Calculated properties

A neutral vacancy on the O sublattice in NbO (space group No. 221) was studied in r2SCAN with the RPA's correction, where its energy of a vacancy of O with the RPA's correction equals 5.97 eV.
Within r2SCAN with the RPA's correction, a neutral vacancy on the O sublattice in Ag2InGaO4 (space group No. 10) is found to have an energy of a vacancy of O with the RPA's correction of 3.60 eV.
A neutral vacancy on the O sublattice in corundum-type Ga2O3 was studied in r2SCAN with the RPA's correction, where its energy of a vacancy of O with the RPA's correction equals 5.32 eV.
Within r2SCAN with the RPA's correction, a neutral vacancy on the O sublattice in Ti6O7 (space group No. 12) is found to have an energy of a vacancy of O with the RPA's correction of 5.73 eV.